Formula & Symmetry & Case & Functional & Result \\
\hline
Bi$_2$Te$_3$ & C2/m, monoclinic & - & r2SCAN+rVV10 with HSE06 band edges & n-type pinning energy below the conduction band minimum -0.09 eV \\
Mg$_3$N$_2$ & Ia-3, cubic & substitutional scandium impurity at the magnesium site (Sc$_\text{Mg}$), under the most favorable growth conditions for the defect & r2SCAN with HSE06 band edges & formation energy (charge +1, Fermi level at VBM) -1.49 eV; formation energy (charge 0, Fermi level at VBM) 1.23 eV \\